Calculated properties

r2SCAN predicts that Ta3Co5B2 (P4/mbm, #127) has a formation energy of -0.37 eV per atom.

r2SCAN gives Ni6ZnGa5 (Cmmm, #65) a formation energy of -0.36 eV per atom.

r2SCAN+rVV10 gives Ca2InAlSe5 (Cmc21, #36) a formation energy of -1.48 eV per atom.

r2SCAN predicts that Cd4Al6O12Se (I-43m, #217) has a formation energy of -2.56 eV per atom.